With r2SCAN+rVV10, we obtain for K$_6$Si$_2$OS$_6$ (#14) an average electron effective mass of 0.41 m₀.
With r²SCAN, we obtain for Nd$_3$RuO$_7$ (#38) an average electron effective mass of 2.20 m₀.
With r2SCAN+rVV10, we obtain for BaSr$_2$PbBr$_8$ (#47) an average electron effective mass of 1.30 m₀.
Calculations on Mg$_2$ZnBN$_3$ (#194) with r²SCAN yield an average electron effective mass of 0.26 m₀.
With r2SCAN+rVV10, we obtain for Fr$_2$TiS$_3$ (#63) an average electron effective mass of 1.20 m₀.
Calculations on AgSr2N (#166) with r2SCAN+rVV10 yield an average electron effective mass of 0.21 m₀.
With r2SCAN+U, we obtain for Na$_2$Sc$_2$VO$_6$ (#12) an average electron effective mass of 15.00 m₀.
Calculations on Ba3Pb2ThO9 (P-3m1) with r²SCAN yield an average electron effective mass of 0.30 m₀.
Calculations on CmHSe (#187) with r²SCAN yield an average electron effective mass of 0.46 m₀.
Calculations on Rb$_4$PoS (#166) with r2SCAN+rVV10 yield an average electron effective mass of 0.31 m₀.
With r2SCAN+rVV10, we obtain for Ca2CdSb2 (Pnma) an average electron effective mass of 0.33 m₀.
Calculations on LuY$_7$O$_{12}$ (#24) with r²SCAN yield an average electron effective mass of 0.56 m₀.
Calculations on K2USbO6 (Fm-3m) with r2SCAN+U yield an average electron effective mass of 1.90 m₀.
With r²SCAN, we obtain for KCr5Se8 (C2/m) an average electron effective mass of 1.70 m₀.
With r²SCAN, we obtain for Ca$_4$CeN$_4$ (#12) an average electron effective mass of 0.54 m₀.
With r2SCAN+U, we obtain for PaMn2YO8 (#5) an average electron effective mass of 1.70 m₀.
With r²SCAN, we obtain for K$_2$BiPaO$_6$ (#225) an average electron effective mass of 0.66 m₀.
With r2SCAN+rVV10, we obtain for C10H20I2Si2 (P-1) an average electron effective mass of 9.90 m₀.
Calculations on Ti$_4$O$_7$ (tetratitanium heptoxide) (#1) with r2SCAN+U yield an average electron effective mass of 9.30 m₀.
With r2SCAN+rVV10, we obtain for Rb2Np2ZrS6 (C2/m) an average electron effective mass of 0.45 m₀.
Calculations on Sr4Nb2O9 (P63/m) with r²SCAN yield an average electron effective mass of 3.30 m₀.
With r2SCAN+U, we obtain for CuMn$_2$Ti$_3$(PO$_4$)$_6$ (#1) an average electron effective mass of 24.00 m₀.
With r²SCAN, we obtain for CdRhNpO$_6$ (#163) an average electron effective mass of 8.50 m₀.
With r2SCAN+rVV10, we obtain for K$_2$YBiTe$_4$ (#10) an average electron effective mass of 0.29 m₀.